Simulation summary

monoclinic AgTlSbTe3 (P2_1/m, #11), Mössbauer signal from 121Sb nuclei by r2SCAN+rVV10 -> antimony isomer shift referenced to InSb -4.69 mm/s, nuclear quadrupole coupling constant of antimony -0.79 mm/s, principal component of the electric field gradient at the antimony site 1.80 ×10²¹ V/m², quadrupole asymmetry parameter for antimony 0.54
monoclinic KRb2Cs3H6 (C2/m, #12) by r2SCAN+rVV10 -> me* 0.51 mₑ
tetragonal Pt5NiNb (P4/mmm, #123) by DFT-r2SCAN -> number of electrons in occupied 4d states per Nb atom 4.1, occupied Nb 4d band center relative to the Fermi level -3.74 eV, number of electrons in occupied 3d states per Ni atom 8.6, occupied Ni 3d band center relative to the Fermi level -2.21 eV, number of electrons in occupied 5d states per Pt atom 8.9, occupied Pt 5d band center relative to the Fermi level -3.60 eV
orthorhombic Sn2InPd2RhLa3 (Amm2, #38) by DFT-r2SCAN -> shear modulus G 33.1 GPa, Young's modulus (Y) 88.3 GPa, negative ratio of transverse to axial strain 0.33, mass density 8.42 g/cm³, incompressibility K 87.6 GPa, universal anisotropic index 0.23